Q: What does r2SCAN+rVV10 give for K2MgI2Br2 (space group C2/m)?
A: The V/N is 35 Å3/atom.

Q: What does r2SCAN meta-GGA give for Sc$_{5}$PtAl$_{4}$ (space group P4/mmm, No. 123)?
A: The ε′(633 nm) is -2.5 and the dielectric loss factor ε″ at 633 nm wavelength is 27.

Q: What does r2SCAN meta-GGA give for LiSr$_{3}$PtO$_{6}$ (space group R-3c, No. 167)?
A: The 4d-projected local density of states at the Fermi level per eV per strontium atom is 0.067, the 5d-projected local density of states at the Fermi level per eV per platinum atom is 1.97 and the 2p-projected local density of states at the Fermi level per eV per oxygen atom is 0.53.

Q: What does r2SCAN+U give for CuRhO$_{3}$ (space group Cmmm, No. 65)?
A: The Rh-site V$_{zz}$ is 5.83 ×10²¹ V/m² and the EFG asymmetry parameter η at the Rh site is 0.26.